Calculated properties

According to PBE, AgAuS (Cmcm) (remark: doubtful: it relaxed to a cell whose proportions differ from the given one's by over 8%) has a harmonic average of the effective mass of holes over crystal directions of 0.223 m0.
According to WC, Sr₂ZrTiO₆ (Fm3̄m) has a computed electronic band gap of 2.46 eV.
At the PBEsol level, wurtzite CdTe (P6₃mc) (+0.5% [11̄00] uniaxial strain) shows an a of 4.583 angstrom, a cell length c of 7.486 angstrom, a mass per unit volume of 5.874 g/cm³, an average nearest-neighbor distance of 2.802 angstrom, a minimum first-shell coordination distance d_min of Te of 2.802 angstrom and a first-shell Te bond distance (max.) of 2.806 angstrom. Experimentally, unstrained CdTe (wurtzite, P63mc) has a = 4.6, c = 7.5 Å and a density of 5.9 g/cm³ (300 K).
At the PBE level, ZrWN₂O₂ (Cm) shows a volume of 12.8 Å3/atom.